{"formula": "SnGeSi6", "sg": "Pm", "xc": "HSE03", "remark": "doubtful: the step to a band edge, which was taken from another method's bands, may not hold here", "calculated electronic band gap [eV]": 0.64}
{"formula": "W2Mo2S7Se", "sg": "Cm", "case": "+1.2% biaxial strain in the (100) plane", "xc": "PBE+D3(BJ)", "a-axis lattice constant [Å]": 24.97, "b lattice parameter [Å]": 3.204, "unit-cell parameter c [Å]": 5.549, "density [g cm⁻³]": 6.622, "average nearest-neighbor distance ⟨dNN⟩ [Å]": 2.421, "shortest S–neighbor distance in the first coordination shell [Å]": 2.401}